| Compound | Symmetry | System | Theory | Remark | Quadrupole coupling eQVzz/h of ²⁷Al [MHz] | Net spin on the atom (in its Voronoi cell) [electrons] |
|---|---|---|---|---|---|---|
| wurtzite AlN | P63mc | Na on Al's site, charge +1, spin 3/2, about C3v symmetry, nucleus: Al with 4 N at 1.87 to 1.91 Å, 1.91 Å from the atom with the most spin, mean of 3 alike | PBEsol on HSE06 geometries | - | 5.05 | 0.003 |
| corundum (aluminium oxide) | - | (Mg_Al–Ge_Al) defect complex, charge +1, spin 1/2, about C1 symmetry, nucleus: Al with 6 O at 1.79 to 2.22 Å, 2.22 Å from the atom with the most spin | DD-PBE0 on HSE06 geometries | HSE06, which gave the structure, may spread the hole too far | 5.16 | 0.000 |